| Compound | Symmetry | Functional | Bulk modulus B [GPa] |
|---|---|---|---|
| ZrPd5Al4 | P4/mmm | r²SCAN | 165 |
| monoclinic CuVO(SeO3)2 | P2_1/c | r2SCAN+rVV10 | 41 |
| Na2UO4 | Pbam | r²SCAN | 65 |
| Ag2CuSnSe4 | I-4 | r2SCAN+rVV10 | 60 |